Within vdW-DF2, MgYScHfO₆ (No. 146) is found to have an energy of mixing from MgY2HfO6 and MgSc2HfO6 in the R3 structure of 15.23 meV/atom.